First-principles data

We ran r2SCAN on Pb2MgWO6 in P21/c and found that its average Pb-site bond length (8 nearest neighbors) is 2.722 Å. When Al1 Pb1 Pd2 in P2<sub>1</sub>/c, #14 is calculated with r2SCAN, the average Pb-site bond length (8 nearest neighbors) is 2.976 Å.